First-principles data

## hydroxylated α-Al2O3(0001) with a bridging OH density of 15.3 nm⁻², loss peak (mostly the O-H stretch of OH bonded to two Al; the lower in wavenumber of 2 such) in the infrared difference spectrum (after less before, reacting groups only, field normal to the surface, 20 cm-1 line width) of the step O-H* + Hf(OMe)4 → O-Hf(OMe)3* + MeOH, in-plane cell area of 1.4 nm²
r2SCAN+rVV10 results
remark: not checked against measurements; the product may have lower forms
IR int. loss (normalized per cell, height-matched single line): 16 km/mol

## OH-covered monoclinic HfO2(-111) (2.3 terminal OH nm⁻², 2.3 bridging OH nm⁻²), loss peak (mostly the O-H stretch of OH bonded to Hf) in the infrared difference spectrum (after less before, reacting groups only, field normal to the surface, 20 cm-1 line width) of the step O-H* + Hf(OMe)4 → O-Hf(OMe)3* + MeOH, in-plane cell area of 1.3 nm²
r2SCAN+rVV10 results
remark: not checked against measurements; the product may have lower forms
IR int. loss (normalized per cell, height-matched single line): 13 km/mol

## β-Si3N4(0001) with 6.0 NH2 and 6.0 NH per nm², loss peak (mostly the N-H stretch of weakly hydrogen-bonded NH bonded to two Si) in the infrared difference spectrum (after less before, reacting groups only, field normal to the surface, 20 cm-1 line width) of the step N-H* + MoCl5 → N-MoCl4* + HCl, 1.5 nm² cell
r2SCAN+rVV10 results
remark: not checked against measurements; the product may have lower forms
IR int. loss (normalized per cell, height-matched single line): 22 km/mol

## amorphous SiO2 with a surface OH density of 4.1 nm⁻², loss peak (mostly the O-H stretch of OH bonded to Si; the higher in wavenumber of 2 such) in the infrared difference spectrum (after less before, reacting groups only, field normal to the surface, 20 cm-1 line width) of the step O-H* + Si2Cl6 → O-Si(SiCl3)Cl2* + HCl (SiCl3 = trichlorosilyl), in-plane cell area of 1.5 nm²
r2SCAN+rVV10 results
remark: not checked against measurements; one small patch, and a learned potential made the glass; the product may have lower forms
IR int. loss (normalized per cell, height-matched single line): 60 km/mol

## otherwise clean Si(001)-2×1, loss peak (mostly the Ge-H stretch of GeH bonded to Ge and two Si) in the infrared difference spectrum (after less before, reacting groups only, field normal to the surface, 20 cm-1 line width) of the step Cl* + H* → HCl(g) (at the two atoms of one dimer (Ge-Cl and Ge-H)), 2.4 nm² cell
r2SCAN+rVV10 results
remark: not checked against measurements; this method's intensities are noisy on Si and Ge, and weak ones by twofold or more; the product may have lower forms
IR int. loss (normalized per cell, height-matched single line): 14 km/mol

## OH/H-terminated Ge(100)-(2×1) (one of each per dimer, all OH on the same side of the dimer row), loss peak (mostly the O-H stretch of OH bonded to Ge) in the infrared difference spectrum (after less before, reacting groups only, field normal to the surface, 20 cm-1 line width) of the step O-H* + SiMe3(NMe2) → O-SiMe3* + HNMe2, in-plane cell area of 1.3 nm²
r2SCAN+rVV10 results
remark: not checked against measurements; this method's intensities are noisy on Si and Ge, and weak ones by twofold or more; the product may have lower forms
IR int. loss (normalized per cell, height-matched single line): 59 km/mol

## H/4H-SiC(000-1) with bilayer steps, loss peak (mostly the Si-H stretch of SiH bonded to three C) in the infrared difference spectrum (after less before, reacting groups only, field normal to the surface, 20 cm-1 line width) of the step H* + H* → H2(g) (at two neighbouring atoms of a step's edge (Si-H and Si-H); with very narrow terraces), in-plane cell area of 2.6 nm²
r2SCAN+rVV10 results
remark: not checked against measurements; the product may have lower forms
IR int. loss (normalized per cell, height-matched single line): 12 km/mol

## hydroxylated bixbyite-phase In2O3(111) with 3.4 × 10¹⁴ bridging OH per cm², loss peak (mostly the O-H stretch of OH bonded to three In) in the infrared difference spectrum (after less before, reacting groups only, field normal to the surface, 20 cm-1 line width) of the step O-H* + MoO2Cl2 → O-MoO2Cl* + HCl, in-plane cell area of 1.8 nm²
r2SCAN+rVV10 results
remark: not checked against measurements; the product may have lower forms
IR int. loss (normalized per cell, height-matched single line): 4.2 km/mol

## hydrogen-covered (100) face of Si0.5Ge0.5 (2×1 phase, one H bound to each dimer atom), loss peak (mostly the Ge-H stretch of GeH bonded to three Si) in the infrared difference spectrum (after less before, reacting groups only, field normal to the surface, 20 cm-1 line width) of the step Si-H* + MoO2Cl2 → Si-MoO2Cl* + HCl, in-plane cell area of 1.2 nm²
r2SCAN+rVV10 results
remark: not checked against measurements; this method's intensities are noisy on Si and Ge, and weak ones by twofold or more; one random arrangement of the alloy; the product may have lower forms
IR int. loss (normalized per cell, height-matched single line): 50 km/mol

## H-covered In0.5Ga0.5P(001)-2×2, loss peak (mostly the P-H stretch of PH bonded to Ga, In and P) in the infrared difference spectrum (after less before, reacting groups only, field normal to the surface, 20 cm-1 line width) of the step PH3(g) + H* → PH2* + H2(g) (at a surface P atom; with one H on each dimer), 1.3 nm² cell
r2SCAN+rVV10 results
remark: not checked against measurements; the product may have lower forms
IR int. loss (normalized per cell, height-matched single line): 1.4 km/mol